1. 2H-SiC (P6_3mc, no. 186), +1% biaxial strain in the (0001) plane: PBE static dielectric constant κ 11 [experimental value: unstrained SiC (4H, P63mc): static permittivity 9.7 (300 K)]